Calculations on the reaction S-S + HBr → S-Br + H-S of one molecule with one S-S bond in amorphous GeS2 (at one 2.05 Å bond picked for a low transition state, with the attacked S bonded to 1 S and 1 Ge, and the leaving S to 1 S and 1 Ge at an angle of 101° to the bond, with the molecule beside it, before it reacts) with r²SCAN+rVV10 (remark: a learned potential made the glass) yield a distance from the attacked S to the leaving S of 2.04 Å, a distance from the attacked S to the molecule's Br of 3.45 Å, a distance from the molecule's Br to the transferred H of 1.47 Å and a distance from the leaving S to the transferred H of 6.21 Å.